crystal; symmetry; system; theory; electron work function [eV]
NbO; Pm-3m; (110) surface, 16.8 Å film; r²SCAN; 3.17
Hf2TiMoC4; C2/m, No. 12; (010)-oriented surface, film thickness 6.3 Å; r²SCAN; 3.64